DFT results

reaction of adsorbed Si₂H₆ with adsorbed F to give adsorbed SiH₃SiH₂ and adsorbed HF on Ir(211) pre-covered with 12.8 F atoms per nm², 1.09 nm² cell by optB88-vdW//rev-vdW-DF2 (remark: not checked against measurements; the layer rearranges into a higher form than its reference, and a lower one may exist; a pose with a barely broken bond is lower; an adsorbed state may be short-lived; it may split as it lands; an adsorbate has partly split) => reaction energy for separately adsorbed reactants and products -1.31 eV
HfO₂(-111) (monoclinic), bare slab with 10.7 HBr per nm² added, recoil ejection of H3O from the surface, kick along the outward normal to the group H3O as a whole, which has no covalent bonds to the surface and whose O lies 1.57 Å below the highest atom, 1.31 nm² cell at 0 K, one trajectory after a recoil of 6.125 eV by r2SCAN molecular dynamics => change in H₃O height from 0 to 6.71 fs 0.53 angstrom, change in H₃O height from 0 to 13.71 fs 1.05 angstrom, change in H₃O height from 0 to 20.67 fs 1.56 angstrom, change in H₃O height from 0 to 27.59 fs 2.04 angstrom, change in H₃O height from 0 to 34.38 fs 2.51 angstrom, change in H₃O height from 0 to 42.41 fs 3.03 angstrom
amorphous mixed oxide of indium, gallium and zinc in the atomic proportions 1:4:1, O atom (bonded to 2 Ga and 1 Zn; 2.70 Å from the defect) at interstitial H (charge -1; as a hydroxyl; nearest metals Zn at 2.4 Å, Ga at 2.4 Å, Ga at 2.4 Å, Ga at 2.5 Å and Ga at 2.7 Å) by HSE06 on r2SCAN geometries (remark: such values missed their lab check; a learned potential made the glass; metals trap two of the electrons, and in HSE06 such forms are almost never as stable as charge +1; includes a lasting rearrangement of the glass) => ¹⁷O C_Q 5.56 MHz
the reaction SiCl4* → SiCl3* + Cl* on Si-terminated tetragonal WSi2(112) precovered with 2.4 O per nm², 1.24 nm² cell by harmonic transition-state theory on optB88-vdW//rev-vdW-DF2 (remark: the same calculation in rev-vdW-DF2 missed its lab check on clean surfaces' barriers; the layer rearranges into a lower form than its reference; the layer has a lower arrangement that the search missed; counts from the reactant's rearranged layer; the top may be too high, as its layer is in a higher form than the reactant's) => log10(kf/s⁻¹) at 200 °C 2.4, log10(kf/s⁻¹) at 300 °C 4.2, log10(kf/s⁻¹) at 400 °C 5.4
α-Al₂O₃ (0001) (hydroxylated, bridging OH: 15.3 nm⁻²), W atom (in Cl4W; bonded to 4 Cl, and to O of the surface) of the adsorbed product of the step O-H* + WCl5 → O-WCl4* + HCl, coverage 0.73 per nm² by r2SCAN ΔSCF on r2SCAN+rVV10 geometries (remark: not checked against measurements; the product may have lower forms; about the mean of a spin-split line; less sure for a transition metal in a compound) => initial-state term of ΔEB(W 4f7/2) relative to W attached to 6 F in WF₆ gas -4.67 eV
α-cristobalite SiO2(101) with 4.9 single silanols per nm², reaction O-GaMe2* + glycol → O-GaMe(OCH2CH2OH)* + CH4 (co-reactant's ligand exchange; following O-H* + GaMe3 → O-GaMe2* + CH4; the grafted Ga is bonded to one O and one OH of the surface), 1.63 nm² cell by HSE06-D3(BJ)//r2SCAN+rVV10 (remark: r2SCAN+rVV10 missed its lab check on barriers) => activation energy Ea measured from the adsorbed state 1.38 eV, ETS relative to the separated reactants 0.15 eV, E(TS) − E(adsorbed products) 1.15 eV
amorphous mixed oxide of indium, gallium and zinc in the atomic proportions 3:2:1, O atom (neighbours Ga at 1.89 Å (which has 4 O), In at 2.25 Å (5 O), In at 2.35 Å (6 O), In at 2.36 Å (5 O); 2.48 Å from the defect) at an O vacancy holding one H (charge +1; as H on metal; the missing O was bonded to 4 In; nearest metals In at 2.0 Å, In at 2.2 Å, In at 2.2 Å, In at 2.3 Å and Ga at 3.3 Å) by r2SCAN meta-GGA (remark: such values missed their lab check; a learned potential made the glass) => ¹⁷O C_Q -2.41 MHz, electric field gradient asymmetry parameter 0.57
ScAl [Pm-3m], Ni migration by the vacancy mechanism, on Sc's site, paired with a vacancy of Sc by PBEsol on r2SCAN geometries (remark: not checked against measurements; the whole cell distorts, so it may depend on the cell's size; may not be converged with the cell's size) => solute–vacancy binding energy (positive = attractive) 0.08 eV
wet chemical oxidation of the Si-Si bond in silicon (cluster model SiF₃-SiH(SiH₃)₂) by aqueous HO₂⁻, 3 further explicit waters, etchant at 1 mol/L, multistep oxidation by PBE0-D3(BJ)/SMD//B3LYP-D4 (remark: this method missed its lab check) => free energy of the pre-reaction complex with respect to the isolated reactants at 25 °C 18.9 kJ/mol, G_rel of the intermediate (adduct, 25 °C, separated reactants as reference) -53.8 kJ/mol, G(TS2) − G(separated reactants) for Si–O bond making, Si–Si and O–O bond breaking and H transfer at 25 °C -27.8 kJ/mol, ΔG(separated reactants → product complex) at 25 °C -557.2 kJ/mol
reaction MoCp2* → Mo(cyclo[CCHCHCHCH])(Cp)* + H* on Si-terminated Mo3Si(110) by harmonic transition-state theory on optB88-vdW//rev-vdW-DF2 (remark: the same calculation in rev-vdW-DF2 missed its lab check on barriers; an adsorbate's ring lies on the surface, and has nearly left its metal) => log10(kf/s⁻¹) at 200 °C 10.5, log10(kf/s⁻¹) at 300 °C 11.1, log10(kf/s⁻¹) at 400 °C 11.5
clean wz-ZnO(10-10) surface, ordered monolayer of the carboxylic acid C5H10O2 (R-COOH → RCOO* + H*, R = butyl, H* on a surface anion), 2.98 molecules per nm², 1 per cell by BEEF-vdW on rev-vdW-DF2 geometries (remark: not checked against measurements) => grafting energy per molecule from the vapour onto the ungrafted surface (favourable when negative) -2.41 eV
a-GaZnO (Ga:Zn = 1:1), O atom (bonded to 2 Ga and 1 Zn; 2.71 Å from the defect) at interstitial H (charge +1; as a hydroxyl; nearest metals Ga at 2.3 Å, Zn at 2.4 Å, Zn at 2.5 Å, Ga at 2.7 Å and Ga at 2.8 Å) by LAK on r2SCAN geometries (remark: such values missed their lab check; a learned potential made the glass) => ¹⁷O C_Q 4.86 MHz
interstitial oxygen in amorphous gallium zinc oxide (Ga:Zn = 2:1), at a site where it rests at charge 0 as a peroxide ion, with O bonded to Ga at 1.95 Å, Zn at 2.03 Å, Ga at 2.03 Å, and O bonded to Ga at 1.99 Å, Zn at 2.22 Å, Fermi level at the conduction band minimum, against ½O2 by HSE06 hybrid DFT (remark: a learned potential made the glass; not checked against measurements, and a related check on crystals missed; one site in one model) => E_form, charge state 0 1.47 eV
N₂H₄ on fluorinated anatase TiO₂(101) (5.2 terminal and 5.2 bridging F per nm²), coverage 0.86 per nm², intact by r2SCAN+rVV10 => Bader charge on the adsorbate (net, positive for electron loss) 0.29 e, vacuum level shift ΔE_vac due to adsorption -0.71 eV
single N-for-O substitution in amorphous-phase InGaZnO₄, at an O site originally bonded to Ga at 1.92 Å, Zn at 2.00 Å, Ga at 2.11 Å, In at 2.25 Å by HSE06 (relaxed in HSE06) (remark: a learned potential made the glass; not checked against measurements, and a related check on crystals missed; one site in one model; includes a lasting rearrangement of the glass) => effective Hubbard correlation energy U of the defect -0.67 eV
wurtzite aluminium nitride, carbon substituting for nitrogen next to titanium substituting for aluminum (CN–TiAl), charge -1, Cs symmetry, atom: the defect's C, with 3 Al and 1 Ti as neighbours by PBEsol at r2SCAN's lattice => Einstein wavenumber ν̃_E in the stiffest direction with the remaining atoms held fixed 758 cm^-1
Ga substituting for Si near the Si₃N₄/Al₀.₂₅Ga₀.₇₅N interfaces on both polar faces, 5.6 Å into the amorphous Si3N4 from interface 1, the metal face, (0001), of Al0.25Ga0.75N against Si3N4, at a site bonded to 4 N by HISS (remark: one site in one model; includes a wider rearrangement of the stack; involves a charge at which the stack's own anions bond to each other; the same calculation in HSE06 missed its lab check) => (+1/0) charge transition level above the VBM of Al₀.₂₅Ga₀.₇₅N 1.46 eV
a-InZnO (In:Zn = 1:3), O atom (of a hydroxyl; neighbours Zn at 2.09 Å (which has 4 O), In at 2.19 Å (6 O), In at 2.34 Å (6 O); H at 0.986 Å; 0.99 Å from the defect) at interstitial H (charge +1; as a hydroxyl; nearest metals Zn at 2.4 Å, Zn at 2.4 Å, Zn at 2.6 Å, In at 2.6 Å and In at 2.9 Å) by LAK with a full core hole on r2SCAN geometries (remark: such values missed their lab check; a learned potential made the glass) => chemical shift of the O K absorption edge onset vs. the same atom with the defect absent 1.91 eV, O K-edge NEXAFS centroid shift referenced to the same atom without the defect 1.21 eV
the gas-phase reaction ZnCl2(AsH3) → ZnCl2 + AsH3 by ωB97M-V//PBE0-D3(BJ) (remark: not checked against measurements) => reaction Gibbs energy, ΔrG, at T = 298 K and p = 1 bar -4 kJ/mol, reaction Gibbs energy, ΔrG, at T = 500 K and p = 1 bar -27 kJ/mol
4H-carborundum, gold substituting for silicon (AuSi), 4H polytype, charge 0, spin 3/2, on the hexagonal site of Si, about C3v symmetry, nucleus: C with 3 Si at 1.85 to 1.86 Å and 1 Au at 2.12 Å, 2.12 Å from the atom with the most spin, mean of 3 alike by PBEsol on HSE06 geometries => isotropic ¹³C hyperfine coupling constant 7.93 MHz, dipolar ¹³C hyperfine coupling constant T (A∥ = a_iso + 2T) 8.83 MHz, spin density integrated over the atom's Voronoi cell 0.352 electrons
orthorhombic antipolar ZrO₂ (space group No. 61, Pbca) containing erbium on 6.25% of its cation sites and charge-balancing oxygen vacancies on 1.56% of its O sites, clamped to the polar phase's (001) plane at -2% biaxial strain, in its own lowest orientation, one quasi-random Zr30Er2O63 cell by r2SCAN meta-GGA (remark: not checked against measurements) => energy relative to the polar orthorhombic Pca2_1 film -35.0 meV per formula unit
reaction Ru(MeCp)2* + H* → Ru(MeCp)* + MeCpH* on Ru(0001) precovered with 10.1 H per nm², 1.59 nm² cell, MeCpH: 1-methylcyclopentadiene by harmonic transition-state theory on optB88-vdW//rev-vdW-DF2 (remark: the same calculation in rev-vdW-DF2 missed its lab check on clean surfaces' barriers; the search may have missed a lower arrangement of the layer; the path may rise further; only an estimate, as no saddle converged; may be too fast, as any rise to the separated fragments isn't counted) => log10 of the forward rate coefficient in s⁻¹ per surface site at 200 °C, for unit coverages of the reactants 0.7, log10 of the forward rate coefficient in s⁻¹ per surface site at 300 °C, for unit coverages of the reactants 2.8, log10 of the forward rate coefficient in s⁻¹ per surface site at 400 °C, for unit coverages of the reactants 4.2
the reaction (CH3)3CNH2* → (CH3)3CNH* + H* on Mo(110) precovered with 5.3 I per nm², 1.12 nm² cell by harmonic transition-state theory on rev-vdW-DF2 (remark: this method missed its lab check on clean surfaces' barriers; the layer rearranges into a higher form than its reference, and a lower one may exist; may be too fast, as any rise to the separated fragments isn't counted) => log10(kf/s⁻¹) at 200 °C 4.7, log10(kf/s⁻¹) at 300 °C 6.1, log10(kf/s⁻¹) at 400 °C 7.2
CH₃CHCHC* → CH₃CCHC* + H*, Al/Cu-terminated θ-CuAl₂(101) by optB88-vdW//rev-vdW-DF2 (remark: not checked against measurements) => reaction energy for separately adsorbed reactants and products 0.02 eV